Relaxed structures from a DFT study of the Hf vacancy at the coherent twin boundary through the cations on (111) in HfN (Fm-3m)

They can include metastable forms and reference structures, such as a clean host or a free molecule. Learned potentials proposed many of the starting structures, and made any amorphous part.

A guest at one site (Hf125N126), relaxed in r2SCAN:
251
Lattice="9.6 0 0 -4.8 8.3139 0 0 0 36.7369" pbc="T T T"
Hf 1.6 6.466 1.2
Hf 4.724 0.922 1.25
Hf 8.076 0.922 1.25
Hf 0.039 3.63 1.25
Hf 3.161 3.63 1.25
Hf 6.4 3.695 1.281
Hf -1.636 6.533 1.25
Hf 4.836 6.533 1.25
N 6.4 1.828 2.511
N -1.583 4.629 2.511
N 1.6 4.633 2.542
N 4.783 4.629 2.511
N 0.012 7.383 2.542
N 3.188 7.383 2.542
N -0.055 1.879 2.592
N 3.255 1.879 2.592
N -3.2 7.327 2.592
Hf 0.042 0.024 3.77
Hf 3.158 0.024 3.77
Hf 6.4 0.022 3.834
Hf 1.6 2.723 3.77
Hf -0.019 5.532 3.834
Hf 3.219 5.532 3.834
Hf 4.86 2.806 3.881
Hf 7.94 2.806 3.881
Hf 6.4 5.474 3.881
N 1.6 0.924 5.166
N 4.778 0.905 5.16
N 8.022 0.905 5.16
N 0.027 3.686 5.16
N 3.173 3.686 5.16
N 6.4 3.695 5.239
N -1.594 6.495 5.16
N 1.6 6.466 5.154
N 4.794 6.495 5.16
Hf -0.006 1.851 6.462
Hf 3.206 1.851 6.462
Hf 6.4 1.865 6.46
Hf -1.615 4.61 6.46
Hf 1.6 4.626 6.479
Hf 4.815 4.61 6.46
Hf -3.2 7.383 6.462
Hf 0.007 7.386 6.479
Hf 3.194 7.386 6.479
N 0.004 0.002 7.711
N 3.196 0.002 7.711
N 6.4 0.006 7.718
N -1.597 2.77 7.73
N 1.6 2.767 7.711
N 4.797 2.77 7.73
N -3.2 5.546 7.73
N -0.005 5.54 7.718
N 3.205 5.54 7.718
Hf 1.6 0.924 9.109
Hf 4.798 0.922 9.111
Hf 8.002 0.922 9.111
Hf 0.002 3.694 9.111
Hf 3.198 3.694 9.111
Hf 6.4 3.695 9.121
Hf -1.599 6.469 9.111
Hf 1.6 6.466 9.115
Hf 4.799 6.469 9.111
N -1.599 2.771 10.506
N 1.6 2.774 10.502
N 4.799 2.771 10.506
N -3.2 5.544 10.506
N 0.001 5.543 10.503
N 3.199 5.543 10.503
N -1.598 8.313 10.502
N 1.6 8.312 10.503
N 4.798 8.313 10.502
Hf 0.001 1.847 11.767
Hf 3.199 1.847 11.767
Hf 6.4 1.847 11.769
Hf -1.599 4.619 11.769
Hf 1.6 4.62 11.776
Hf 4.799 4.619 11.769
Hf -3.2 7.391 11.767
Hf 0.001 7.39 11.776
Hf 3.199 7.39 11.776
N 1.6 0.924 13.057
N 4.801 0.927 13.059
N 7.999 0.927 13.059
N -0.003 3.694 13.059
N 3.203 3.694 13.059
N 6.4 3.695 13.059
N -1.602 6.464 13.059
N 1.6 6.466 13.058
N 4.803 6.464 13.059
Hf 0.001 0.001 14.387
Hf 3.199 0.001 14.387
Hf -1.6 2.771 14.39
Hf 1.6 2.77 14.387
Hf 4.8 2.771 14.39
Hf -3.2 5.543 14.39
Hf 0.003 5.544 14.389
Hf 3.197 5.544 14.389
Hf 1.6 8.311 14.389
N 0.001 1.847 15.698
N 3.199 1.847 15.698
N 6.4 1.847 15.696
N -1.6 4.619 15.696
N 1.6 4.617 15.7
N 4.8 4.619 15.696
N -3.2 7.391 15.698
N -0.001 7.391 15.7
N 3.201 7.391 15.7
Hf 1.6 0.924 16.996
Hf 4.802 0.925 16.995
Hf 7.998 0.925 16.995
Hf -0.002 3.696 16.995
Hf 3.202 3.696 16.995
Hf 6.4 3.695 16.995
Hf -1.6 6.464 16.995
Hf 1.6 6.466 16.995
Hf 4.8 6.464 16.995
N 0 0 18.302
N 3.2 0 18.302
N -1.6 2.771 18.306
N 1.6 2.772 18.302
N 4.8 2.771 18.306
N -3.2 5.543 18.306
N 0.001 5.543 18.306
N 3.199 5.543 18.306
N 1.6 8.313 18.306
Hf 0.001 1.847 19.614
Hf 3.199 1.847 19.614
Hf 6.4 1.848 19.614
Hf -1.601 4.618 19.614
Hf 1.6 4.617 19.614
Hf 4.801 4.618 19.614
Hf -3.2 7.392 19.614
Hf -0.002 7.391 19.614
Hf 3.202 7.391 19.614
N 1.6 0.924 20.915
N 4.801 0.924 20.912
N 7.999 0.924 20.912
N 0 3.696 20.912
N 3.2 3.696 20.912
N 6.4 3.695 20.913
N -1.6 6.466 20.912
N 1.6 6.466 20.912
N 4.8 6.466 20.912
Hf 3.201 -0.001 22.22
Hf 6.4 0 22.221
Hf 9.599 -0.001 22.22
Hf -1.599 2.771 22.219
Hf 1.6 2.772 22.22
Hf 4.799 2.771 22.219
Hf -3.2 5.543 22.219
Hf 0 5.543 22.221
Hf 3.2 5.543 22.221
N 0 1.848 23.55
N 3.2 1.848 23.55
N 6.4 1.848 23.55
N -1.601 4.618 23.55
N 4.801 4.618 23.55
N -3.2 7.39 23.55
N 1.6 4.618 23.551
N 0 7.39 23.551
N 3.2 7.39 23.551
Hf 1.6 0.924 24.838
Hf 4.8 0.924 24.841
Hf 8 0.924 24.841
Hf -0.001 3.695 24.841
Hf 3.201 3.695 24.841
Hf 6.4 3.695 24.841
Hf -1.6 6.466 24.841
Hf 1.6 6.466 24.838
Hf 4.8 6.466 24.841
N 0 0 26.106
N 3.2 0 26.106
N -1.599 2.771 26.104
N 1.6 2.771 26.106
N 4.799 2.771 26.104
N -3.2 5.544 26.104
N 0.001 5.543 26.106
N 3.199 5.543 26.106
N 1.6 8.312 26.106
Hf 0.001 1.847 27.497
Hf 3.199 1.847 27.497
Hf 6.4 1.847 27.497
Hf -1.6 4.619 27.497
Hf 1.6 4.619 27.497
Hf 4.8 4.619 27.497
Hf -3.2 7.391 27.497
Hf 0 7.39 27.497
Hf 3.2 7.39 27.497
N 6.4 0.003 28.891
N 1.6 2.775 28.893
N 4.804 2.774 28.882
N 7.996 2.774 28.882
N -0.003 5.541 28.891
N 3.203 5.541 28.891
N 6.4 5.537 28.882
N -1.596 8.312 28.893
N 4.796 8.312 28.893
Hf 1.6 0.924 30.138
Hf 4.8 0.935 30.144
Hf 8 0.935 30.144
Hf -0.01 3.689 30.144
Hf 3.21 3.689 30.144
Hf -1.61 6.461 30.144
Hf 1.6 6.466 30.13
Hf 4.81 6.461 30.144
Hf 6.4 3.695 30.168
N 6.4 1.83 31.434
N -1.585 4.628 31.434
N 1.6 4.621 31.431
N 4.785 4.628 31.434
N 0.001 7.389 31.431
N 3.199 7.389 31.431
N 0.009 1.842 31.451
N 3.191 1.842 31.451
N -3.2 7.401 31.451
Hf 6.4 0.008 32.775
Hf 1.6 2.781 32.785
Hf 4.815 2.78 32.769
Hf 7.985 2.78 32.769
Hf -0.007 5.539 32.775
Hf 3.207 5.539 32.775
Hf 6.4 5.526 32.769
Hf -1.592 8.309 32.785
Hf 4.792 8.309 32.785
N 1.6 6.466 34.005
N 1.6 0.924 34.078
N 4.777 0.937 34.086
N 8.023 0.937 34.086
N 0.001 3.668 34.086
N 3.199 3.668 34.086
N 6.4 3.695 34.107
N -1.623 6.48 34.086
N 4.823 6.48 34.086
Hf 1.6 4.666 35.324
Hf 0.041 7.367 35.324
Hf 3.159 7.367 35.324
Hf 0.036 1.827 35.437
Hf 3.164 1.827 35.437
Hf 6.4 1.825 35.365
Hf -1.581 4.63 35.365
Hf 4.781 4.63 35.365
Hf -3.2 7.432 35.437
N 1.6 2.842 36.629
N -1.539 8.278 36.629
N 4.739 8.278 36.629
N 6.4 0.016 36.694
N 4.81 2.777 36.68
N 7.99 2.777 36.68
N -0.014 5.535 36.694
N 3.214 5.535 36.694
N 6.4 5.531 36.68
